Task: estimate the MACE-MPA-0 (machine-learned potential) result for tetragonal VMnPd<sub>6</sub> [P4/mmm, no. 123].
Answer: incompressibility 161 GPa

Q: What does MACE-MPA-0 (machine-learned potential) give for monoclinic Mg<sub>3</sub>Hg<sub>2</sub>ZnTe<sub>6</sub> [Cm, no. 8]?
A: The incompressibility is 36 GPa.

Q: What does MACE-MPA-0+D3(BJ) (machine-learned potential) give for orthorhombic ScAgHfSe<sub>4</sub> [Imma, no. 74]?
A: The incompressibility is 63 GPa.

Task: estimate the HSE06 result for MoPt4 [R-3m].
Answer: incompressibility 277 GPa

Q: What does SevenNet-0 (machine-learned potential) give for orthorhombic ordered K<sub>0.25</sub>Rb<sub>0.75</sub>I [Cmmm, no. 65]?
A: The incompressibility is 11 GPa.

Q: What does HSE03 give for cubic Au<sub>7</sub>Co [Fm-3m, no. 225] (remark: not the ground state)?
A: The incompressibility is 144 GPa.

Q: What does MACE-MPA-0 (machine-learned potential) give for trigonal Sc<sub>2</sub>GeS [P3m1, no. 156]?
A: The incompressibility is 79 GPa.

Task: estimate the vdW-DF-cx result for tetragonal KLaSn<sub>2</sub>O<sub>6</sub> [P4/mmm, no. 123].
Answer: incompressibility 148 GPa

Task: estimate the PET-MAD-S 1.6 (machine-learned potential) result for tetragonal Mg<sub>2</sub>Sc<sub>2</sub>Nb [I4/mmm, no. 139].
Answer: incompressibility 54 GPa

Q: What does r2SCAN give for hexagonal Mn<sub>2</sub>N [P6<sub>3</sub>/mmc, no. 194]?
A: The incompressibility is 347 GPa.

Q: What does PBEsol give for monoclinic Ag<sub>2</sub>CdSnSTe<sub>3</sub> [Cc, no. 9]?
A: The incompressibility is 45 GPa.

Task: estimate the AM05 result for tetragonal RbMgLiTe<sub>2</sub> [I-4m2, no. 119].
Answer: incompressibility 17 GPa

Task: estimate the PBEsol result for tetragonal Cd<sub>3</sub>BN<sub>3</sub> [P4/mmm, no. 123].
Answer: incompressibility 118 GPa

Q: What does HSE06 give for Pd3Tl2SeS [R3m]?
A: The incompressibility is 56 GPa.

Task: estimate the PET-OMat-S (machine-learned potential) result for ZrW2TaSi4 [C2/m].
Answer: incompressibility 167 GPa

Task: estimate the MACE-MPA-0 (machine-learned potential) result for tetragonal Sr<sub>2</sub>RhCdN [P4/mmm, no. 123].
Answer: incompressibility 50 GPa

Task: estimate the HSE06 result for orthorhombic Co<sub>3</sub>PtAl<sub>4</sub> [Pmmm, no. 47].
Answer: incompressibility 201 GPa

Task: estimate the rigid-ion Morse (force field) result for monoclinic Sr<sub>2</sub>CaSn<sub>3</sub>O<sub>9</sub> [Pm, no. 6].
Answer: incompressibility 153 GPa

Q: What does PET-OMAD-S (machine-learned potential) give for Pd5SnPb [P4/mmm]?
A: The incompressibility is 138 GPa.

Q: What does HSE06 give for YCuS2 [C2/m]?
A: The incompressibility is 65 GPa.

Q: What does LDA give for rhombohedral Hg<sub>3</sub>ZnSe<sub>2</sub>Te<sub>2</sub> [R3m, no. 160]?
A: The incompressibility is 66 GPa.

Task: estimate the PBEsol result for Ag3InSn2 [P6/mmm].
Answer: incompressibility 70 GPa

Task: estimate the r2SCAN result for hexagonal TaFeAs [P-62m, no. 189] (remark: doubtful: it relaxed to a cell whose proportions differ from the given one's by over 8%).
Answer: incompressibility 200 GPa

Q: What does r2SCAN give for cubic RhAl<sub>2</sub> [Fm-3m, no. 225]?
A: The incompressibility is 136 GPa.

Q: What does r2SCAN give for trigonal Mn<sub>2</sub>Ir<sub>3</sub>Ge [P-3m1, no. 164] (at 6 GPa)?
A: The incompressibility is 272 GPa.

Q: What does PET-MAD-S 1.6 (machine-learned potential) give for tetragonal CuGaSeS [P-4, no. 81]?
A: The incompressibility is 70 GPa.

Q: What does MACE-MPA-0 (machine-learned potential) give for monoclinic MnNi<sub>2</sub>Co<sub>3</sub> [C2/m, no. 12]?
A: The incompressibility is 171 GPa.

Task: estimate the PET-OMat-S (machine-learned potential) result for Na3TaSeTe3 [R3m].
Answer: incompressibility 16 GPa

Task: estimate the r2SCAN result for PtCu3Al [Imm2].
Answer: incompressibility 171 GPa

Q: What does EAM (force field) give for orthorhombic Ta<sub>3</sub>W<sub>3</sub>Mo<sub>2</sub> [Cmm2, no. 35]?
A: The incompressibility is 251 GPa.

Task: estimate the EAM (force field) result for Fe2Co3Pt4 [C2/m].
Answer: incompressibility 216 GPa

Q: What does HSE06 give for cubic GdAu<sub>2</sub>Pb [Fm-3m, no. 225]?
A: The incompressibility is 85 GPa.